Calculated properties

DD-PBE0 gives a single F-for-O substitution in a low-density model of amorphous InGaZnO4 at 5.24 g/cm³ (site: O, original bonds: O–Ga 1.81 Å, O–Ga 1.86 Å, O–Zn 2.00 Å) (remark: a learned potential made the glass; not checked against measurements; one site in one model) an incorporation energy of ½F2 into the O vacancy (initial charge 0, final charge +1, Fermi energy at the CBM, negative if exothermic) of -4.01 eV and an incorporation energy of ½F2 into the O vacancy (initial charge +2, final charge +1, Fermi energy at the CBM, negative if exothermic) of -6.20 eV.